Computed values

* the gas-phase reaction AlH2(CF3) → AlH(CF3) + H: r2SCAN-D4//PBE0-D3(BJ) (remark: not checked against measurements) bond dissociation enthalpy at 298 K 335.8 kJ/mol
* gas-phase reaction YBr → Y + Br: CCSD(T)//PBE0-D3(BJ) (remark: not checked against measurements; the program warned about an electronic state) bond dissociation enthalpy at 298 K 446.4 kJ/mol
* gas-phase reaction Ir(iPr-amd)3 → Ir(iPr-amd)2 + iPr-amd, iPr-amd: N,N'-diisopropylacetamidinato: ωB97M(2)//PBE0-D3(BJ) (remark: not checked against measurements) bond dissociation enthalpy at 298 K 326.5 kJ/mol
* gas-phase reaction AlMe(NH2)2 → Al(NH2)2 + Me: r2SCAN-D4//PBE0-D3(BJ) (remark: not checked against measurements) bond dissociation enthalpy at 298 K 328.9 kJ/mol
* gas-phase reaction Pd(iPr-fmd)2 → Pd(iPr-fmd) + iPr-fmd, iPr-fmd: N,N'-diisopropylformamidinato: ωB97M(2)//PBE0-D3(BJ) (remark: not checked against measurements) bond dissociation enthalpy at 298 K 353.4 kJ/mol
* gas-phase reaction Ir(allyl)(chd) → Ir(chd) + allyl, chd: 1,3-cyclohexadiene: PBE0-D3(BJ) (remark: not checked against measurements) bond dissociation enthalpy at 298 K 397.0 kJ/mol, reaction entropy at 298 K and 1 bar 193 J/(mol K)
* gas-phase reaction W(CO)5(NCMe) → W(CO)4(NCMe) + CO, NCMe: acetonitrile: ωB97M(2)//PBE0-D3(BJ) (remark: this method missed its lab check) bond dissociation enthalpy at 298 K 181.0 kJ/mol
* gas-phase reaction TeMe(tBu) → TeMe + tBu: ωB97M-V//PBE0-D3(BJ) (remark: spin-orbit coupling is treated only roughly) bond dissociation enthalpy at 298 K 191.7 kJ/mol, Gibbs energy of reaction at 298 K and 1 bar 137 kJ/mol, Gibbs energy of reaction at 500 K and 1 bar 100 kJ/mol, Gibbs energy of reaction at 700 K and 1 bar 64 kJ/mol
* gas-phase reaction Zr(nPr)Cl3 → ZrCl3 + nPr: r2SCAN-D4//PBE0-D3(BJ) (remark: not checked against measurements) bond dissociation enthalpy at 298 K 262.8 kJ/mol
* gas-phase reaction Ta(NEt)F3 → Ta(NEt)F2 + F: ωB97M-V//PBE0-D3(BJ) bond dissociation enthalpy at 298 K 621.2 kJ/mol, Gibbs energy of reaction at 298 K and 1 bar 577 kJ/mol, Gibbs energy of reaction at 500 K and 1 bar 548 kJ/mol, Gibbs energy of reaction at 700 K and 1 bar 519 kJ/mol
* gas-phase reaction GaMe3(PMe3) → GaMe3 + PMe3: PBE0-D3(BJ) (remark: this method missed its lab check) bond dissociation enthalpy at 298 K 78.9 kJ/mol, reaction entropy at 298 K and 1 bar 156 J/(mol K)
* gas-phase reaction Nb(NtBu)Br3 → Nb(NtBu)Br2 + Br: CCSD(T)//PBE0-D3(BJ) (remark: not checked against measurements) bond dissociation enthalpy at 298 K 378.9 kJ/mol